| Formula | Symmetry | Method | Formation enthalpy [eV/atom] |
|---|---|---|---|
| ordered In0.125Ga0.875As | F-43m, #216 | hybrid DFT (HSE06) | -0.42 |